Simulation summary

* hafnium zirconium sulfide (HfZr2S6), Ta substitutional on Hf (Ta_Hf) in a sheet, substituted fraction x = 1/4: DFT (r2SCAN) cell parameter a 6.319 Å, thickness between the outermost atoms 2.902 Å, ⟨d⟩ from the doped site to its 6 NNs 2.472 Å, per-atom area change ΔA/A_0 -1.381 %
* L21 HfNi2Sn (110) surface, slab thickness = 6.6 Å: SevenNet-0 (machine-learned potential) surface energy σ 0.9 J m⁻²
* ordered Ba0.5Sr0.5LaNSe (space group Pc): AM05 (remark: doubtful: it includes the strain energy of another functional's geometry) excess enthalpy over a mechanical mixture of Pca21 BaLaNSe and Pca21 SrLaNSe 12.33 meV atom⁻¹
* HgZn2S2Te (space group P3m1), neutral S antisite on the Hg site (S_Hg), 24-atom simulation cell: DFT (r2SCAN) mean outward displacement of first-shell atoms from the defect site -0.077 Å, max. displacement of host atoms 0.646 Å